{"compound": "Y2GeSb", "space_group": "Cmcm", "method": "r2SCAN+rVV10", "states at the Fermi level per eV per atom of its element (Y 4d)": 0.43, "states at the Fermi level per eV per atom of its element (Ge 4s)": 0.004, "states at the Fermi level per eV per atom of its element (Ge 4p)": 0.30, "states at the Fermi level per eV per atom of its element (Sb 5s)": 0.001, "states at the Fermi level per eV per atom of its element (Sb 5p)": 0.11}